{"formula": "In_P close to the Al2O3–InP(001) interface, InP In-terminated", "case": "1.1 Å into the InP from interface 2, the lower cation-terminated (001) face of InP against Al2O3, at a site bonded to 4 In", "xc": "TASK", "remark": "one site in one model; a metastable level in HSE06; includes a wider rearrangement of the stack; the same calculation in HSE06 missed its lab check", "Fermi level position above the InP VBM where the stable charge state changes between +2 and +1 [eV]": 0.75, "Fermi level position above the InP VBM where the stable charge state changes between +1 and 0 [eV]": 0.68}